Computed values

| Formula | Space group | Method | Result |
|---|---|---|---|
| Cs2RbTiBr6 | Pmmn, No. 59 | r2SCAN+U+rVV10 | magnetisation μ0M 0.030 T |
| Hf2TiAl3 | P63/mmc | r2SCAN | magnetisation μ0M 0.094 T; spin polarisation at the Fermi level 36 % |